ωB97X-D3(BJ) predicts that the gas-phase protolysis GeCl3F + HF → GeCl2F2 + HCl has a Ge-F distance (new bond, first product) of 1.71 angstrom, a Ge–F Mayer bond order in the first product (new bond) of 1.04, a q$_{Hirshfeld}$(Ge) in product 1 of 0.58 e, a length of the newly formed H–Cl bond in the second product of 1.28 angstrom and a Mayer's bond order for the new hydrogen-chlorine bond in the second-listed product of 0.99.